Simulation summary

Compound & Symmetry & System & Theory & Remark & Result \\
\hline
trigonal S3 Se2 Sn3 Te1 & P3m1, No. 156 & - & PBEsol+D3(BJ) & doubtful: the average over energy may be far from the value at the Fermi level itself, and can even change the other way & density of states within about 0.2 eV of the Fermi energy 0.154 states/eV per atom \\
orthorhombic Cu5 Ni1 & Cmmm, No. 65 & - & r2SCAN meta-GGA & - & density of states within about 0.2 eV of the Fermi energy 0.362 states/eV per atom \\
hexagonal As1 Au1 O2 V4 & P$\bar{6}$m2, No. 187 & at the lattice parameters of Ti$_{4}$AuAsO$_{2}$ & r2SCAN meta-GGA & - & density of states within about 0.2 eV of the Fermi energy 1.124 states/eV per atom \\
tetragonal Al8 Hg1 & I4/mmm, No. 139 & - & DFT-LDA & doubtful & density of states within about 0.2 eV of the Fermi energy 0.323 states/eV per atom \\
TaTiNb5Pd & Immm & -1.2% uniaxial strain along [100] & DFT (PBEsol) & - & density of states within about 0.2 eV of the Fermi energy 1.246 states/eV per atom; energy relative to the unstrained structure 1.068 meV per atom; uniaxial stress (tension positive) -1.836 GPa \\
monoclinic Co2 Mg3 Sc2 & C2/m, No. 12 & uniaxial ε_[001] = -2.4%, ε$_{⊥}$ = 0 & DFT (PBEsol) & - & density of states within about 0.2 eV of the Fermi energy 0.698 states/eV per atom; energy relative to the unstrained structure 3.134 meV per atom; uniaxial stress (tension positive) -2.308 GPa \\
Rh2Mg3 & P-3m1 & on the lattice of Rh2In3 & DFT-LDA & - & density of states within about 0.2 eV of the Fermi energy 0.445 states/eV per atom \\
hexagonal Pt1 Si1 Zn2 & P6$_{3}$/mmc, No. 194 & - & DFT-LDA & doubtful: the k-mesh, or the interpolation on it, may be too coarse & density of states within about 0.2 eV of the Fermi energy 0.227 states/eV per atom \\
Zr3MnPd4 & P4/mmm & - & r2SCAN meta-GGA & - & density of states within about 0.2 eV of the Fermi energy 0.599 states/eV per atom \\
trigonal Hg1 K1 Rb1 Sb1 & P$\bar{3}$m1, No. 164 & - & HSE06 hybrid DFT & - & density of states within about 0.2 eV of the Fermi energy 0.395 states/eV per atom \\
monoclinic Co3 Fe2 Mn4 & C2/m, No. 12 & at the lattice parameters of Fe$_{2}$Co$_{3}$Pt$_{4}$ & r2SCAN meta-GGA & - & density of states within about 0.2 eV of the Fermi energy 0.635 states/eV per atom; spin polarization P close to the Fermi level -49.53 %; maximum atom-resolved spin moment 3.871 μ_B \\
trigonal Cu4 Pt3 Ta3 & P3m1, No. 156 & at the lattice parameters of Ta$_{3}$Co$_{3}$Cu$_{4}$ & r2SCAN meta-GGA & - & density of states within about 0.2 eV of the Fermi energy 0.518 states/eV per atom \\
Mn3Fe2Ni & P3m1 & - & revTPSS & - & density of states within about 0.2 eV of the Fermi energy 1.155 states/eV per atom; spin polarization P close to the Fermi level -43.83 %; maximum atom-resolved spin moment 3.287 μ_B \\
tetragonal Al1 Nb2 V3 & P4/mmm, No. 123 & - & HSE06 hybrid DFT & - & density of states within about 0.2 eV of the Fermi energy 0.708 states/eV per atom \\
tetragonal Cu8 W1 & I4/mmm, No. 139 & - & HSE12 & - & density of states within about 0.2 eV of the Fermi energy 0.321 states/eV per atom \\
tetragonal Ba1 Cu1 Mg1 & P4/nmm, No. 129 & - & r²SCAN+rVV10 & - & density of states within about 0.2 eV of the Fermi energy 0.727 states/eV per atom \\
quaternary Heusler MnFeCoGa & F$\bar{4}$3m, No. 216 & - & DFT-LDA & - & density of states within about 0.2 eV of the Fermi energy 1.094 states/eV per atom; ⟨v$_{F}$⟩ 1.031 10⁵ m/s; spin polarization P close to the Fermi level 88.63 %; maximum atom-resolved spin moment 2.535 μ_B \\
monoclinic Nb2 Pd1 S6 & C2/m, No. 12 & +2.4% equibiaxial strain in (010) & BEEF-vdW & - & density of states within about 0.2 eV of the Fermi energy 0.172 states/eV per atom \\
trigonal Mg3 Pt2 & P$\bar{3}$m1, No. 164 & - & DFT-LDA & - & density of states within about 0.2 eV of the Fermi energy 0.381 states/eV per atom \\
ZrCo5 & F-43m & -3.6% uniaxial strain along [111], other dimensions held & r2SCAN meta-GGA & - & density of states within about 0.2 eV of the Fermi energy 0.948 states/eV per atom; spin polarization P close to the Fermi level -63.84 %; maximum atom-resolved spin moment 1.853 μ_B; m$_{L}$ (most magnetic element) 0.080 μ_B; energy relative to the unstrained structure 15.08 meV per atom; uniaxial stress (tension positive) -10.93 GPa \\
monoclinic Ge3 Si1 Ta1 W1 & C2, No. 5 & at the lattice parameters of WHfSiGe$_{3}$ & MS0 & - & density of states within about 0.2 eV of the Fermi energy 0.457 states/eV per atom \\
CoAu2AgIn2 & R3m & on the lattice of PdAu2AgIn2 & DFT (PBEsol) & - & density of states within about 0.2 eV of the Fermi energy 0.798 states/eV per atom; spin polarization P close to the Fermi level -53.36 %; maximum atom-resolved spin moment 1.672 μ_B \\
monoclinic Pd1 Ta1 Te4 & Cm, No. 8 & - & rev-vdW-DF2 & - & density of states within about 0.2 eV of the Fermi energy 0.546 states/eV per atom \\
La2Ni3MnPb4 & P-4m2 & - & DFT (PBEsol) & not the ground state & density of states within about 0.2 eV of the Fermi energy 0.691 states/eV per atom; maximum atom-resolved spin moment 3.570 μ_B \\